Computed values

Crystal & Symmetry & System & Functional & Result & observed \\
\hline
Fr$_2$KLaI$_6$ & Fm$\bar{3}$m & - & DFT-r2SCAN & unit-cell edge length a 12.97 Å; mass per unit volume 4.217 g cm⁻³; average nearest-neighbor distance ⟨d$_{NN}$⟩ 3.453 Å; average distance d$_{avg}$ from Fr to the 12 nearest atoms 4.587 Å & - \\
InGa$_4$P$_4$Sb & R3m & - & DFT-r2SCAN & unit-cell edge length a 4.013 Å; cell parameter along the c axis 49.33 Å; mass per unit volume 4.628 g cm⁻³; average nearest-neighbor distance ⟨d$_{NN}$⟩ 2.392 Å; minimum first-shell coordination distance d$_{min}$ of Ga 2.347 Å; longest Ga–X distance (X = first-shell neighbor) 2.545 Å & - \\
Sc$_3$C$_2$ & P$\bar{3}$m1 & P = 10 GPa & DFT-r2SCAN & unit-cell edge length a 3.403 Å; cell parameter along the c axis 6.862 Å; mass per unit volume 3.834 g cm⁻³; average nearest-neighbor distance ⟨d$_{NN}$⟩ 2.225 Å; minimum first-shell coordination distance d$_{min}$ of Sc 2.177 Å; longest Sc–X distance (X = first-shell neighbor) 2.416 Å & - \\
NaAlSi & P4/nmm & - & DFT-PBEsol & unit-cell edge length a 4.106 Å; cell parameter along the c axis 7.297 Å; mass per unit volume 2.107 g cm⁻³; average nearest-neighbor distance ⟨d$_{NN}$⟩ 2.744 Å & a = 4.122, c = 7.363 Å (anti-PbFCl type, single crystal, single-crystal XRD) \\
PbSnS$_2$ & R$\bar{3}$m & - & DFT-r2SCAN & unit-cell edge length a 4.168 Å; cell parameter along the c axis 40.85 Å; mass per unit volume 6.322 g cm⁻³; average nearest-neighbor distance ⟨d$_{NN}$⟩ 2.937 Å & PbSnS2 (teallite, Pnma): density = 6.501 g/cm³ \\
Rb$_3$ScBr$_6$ & R$\bar{3}$ & - & DFT-r2SCAN & unit-cell edge length a 8.408 Å; cell parameter along the c axis 18.96 Å; mass per unit volume 3.350 g cm⁻³; average nearest-neighbor distance ⟨d$_{NN}$⟩ 2.892 Å & - \\
BaLaAl$_2$O$_6$ & Fm$\bar{3}$m & - & DFT-r2SCAN & unit-cell edge length a 7.694 Å; mass per unit volume 6.215 g cm⁻³; average nearest-neighbor distance ⟨d$_{NN}$⟩ 2.083 Å & - \\
Sn$_2$Si$_3$Ge$_3$ & Pm & -1% strain applied along the [001] axis & DFT-r2SCAN & unit-cell edge length a 6.771 Å; unit-cell edge length b 4.090 Å; cell parameter along the c axis 7.010 Å; mass per unit volume 4.615 g cm⁻³; average nearest-neighbor distance ⟨d$_{NN}$⟩ 2.440 Å; minimum first-shell coordination distance d$_{min}$ of Ge 2.374 Å & - \\
Mo$_2$Ru$_4$AgAl & R$\bar{3}$m & -3.6% strain applied along the [0001] axis & DFT-r2SCAN & unit-cell edge length a 4.384 Å; cell parameter along the c axis 20.54 Å; mass per unit volume 10.65 g cm⁻³; average nearest-neighbor distance ⟨d$_{NN}$⟩ 2.510 Å; minimum first-shell coordination distance d$_{min}$ of Mo 2.515 Å; longest Mo–X distance (X = first-shell neighbor) 3.081 Å & - \\
BaTiNb2O8 & P-3m1 & - & DFT-r2SCAN & unit-cell edge length a 5.775 Å; cell parameter along the c axis 7.053 Å; mass per unit volume 4.067 g cm⁻³; average nearest-neighbor distance ⟨d$_{NN}$⟩ 1.922 Å; minimum first-shell coordination distance d$_{min}$ of Ti 1.945 Å; longest Ti–X distance (X = first-shell neighbor) 1.945 Å & - \\
Hg$_3$ZnSe$_4$ & R3m & +2% (11$\bar{2}$0) biaxial strain & DFT-r2SCAN & unit-cell edge length a 4.313 Å; cell parameter along the c axis 43.05 Å; mass per unit volume 7.206 g cm⁻³; average nearest-neighbor distance ⟨d$_{NN}$⟩ 2.606 Å; minimum first-shell coordination distance d$_{min}$ of Hg 2.670 Å; longest Hg–X distance (X = first-shell neighbor) 2.685 Å & - \\
BiSbTe$_5$ & Cm & -3% strain applied along the [010] axis & r2SCAN+D3(BJ) & unit-cell edge length a 15.40 Å; unit-cell edge length b 4.073 Å; cell parameter along the c axis 9.373 Å; mass per unit volume 6.138 g cm⁻³; average nearest-neighbor distance ⟨d$_{NN}$⟩ 2.918 Å; minimum first-shell coordination distance d$_{min}$ of Sb 2.851 Å & - \\